Simulation summary

Q: What does r²SCAN give for TiAl in P4/mmm (L10 structure, in tension along [110], other stresses relaxed)?
A: The transverse strain (perpendicular to the load and to [001], at 1% tensile strain) is -0.1 %, the transverse strain (perpendicular to the load and to [001], at 2.5% tensile strain) is -0.3 % and the transverse strain (perpendicular to the load and to [001], at 5% tensile strain) is -0.6 %.

Q: What does optB88-vdW//rev-vdW-DF2 give for the reaction Ru(cymene)(chd)* → Ru(cyclo[CH2CHCHCHCHCH])(cymene)* + H* on Ru(0001) precovered with 5.0 O per nm² (1.59 nm² cell, chd: 1,3-cyclohexadiene, cymene: p-cymene) (remark: the same calculation in rev-vdW-DF2 missed its lab check on clean surfaces' barriers)?
A: The activation barrier from the adsorbed reactant is 1.00 eV and the energy of the transition state less that on the clean surface, both relative to the gas is 0.32 eV.